Simulation summary

Crystal, Case, Theory, Remark, Result
neutral Al atom interacting with a neutral Tc atom in vacuum, "pair energy minus the sum of the isolated-atom energies, lowest state found", scalar-relativistic CCSD(T), not checked against measurements, interaction energy (0.25 Å apart) 6294.5 eV; interaction energy (0.3 Å apart) 4109.3 eV; interaction energy (0.35 Å apart) 2839.0 eV; interaction energy (0.4 Å apart) 2045.2 eV; interaction energy (0.45 Å apart) 1484.6 eV; interaction energy (0.5 Å apart) 1079.8 eV
"t-Hf₀.₅Zr₀.₅O₂ (101) slab in vacuum (P42/nmc, 5 cation layers)", "Miller indices referred to a 3.6 × 3.6 × 5.2 Å cell, alternating Hf and Zr planes, 4 HF adsorbed per 45 Å² cell on each surface", r²SCAN+rVV10, not checked against measurements; it may have no barrier to the lower form; only metastable, "surface energy (mean of both faces, relative to the crystal and free HF at 0 K) -0.93 J/m2; energy relative to the bulk monoclinic (P21/c) phase and free HF at 0 K -167.7 meV per cation; energy change from the bare film (per HF taken up, negative if favorable) -1.717 eV; energy above the lowest structure found for this film 6 meV per cation"